DFT results

Formula & System & Theory & Remark & Zero-point correction to the energy of the molecule beside the bond before it reacts (relative to the free gas and the empty glass) [eV] \\
\hline
amorphous TeO2 & reaction Te-O + H2O → Te-OH + H-O of one molecule with one Te-O bond, at one 2.11 Å bond picked for a low transition state, with the attacked Te bonded to 4 O, and the leaving O to 2 Te at an angle of 125° to the bond & r2SCAN+rVV10 & a learned potential made the glass & 0.12 \\
amorphous CaMgSi2O6 & reaction Si-O + NH3 → Si-NH2 + H-O of one molecule with one Si-O bond, at one 1.62 Å bond picked for a low transition state, with the attacked Si bonded to 4 O, and the leaving O to 1 Si, 2 Mg and 1 Ca at angles of 77°, 96° and 147° to the bond & r2SCAN+rVV10 & a learned potential made the glass; other bonds change too & 0.15 \\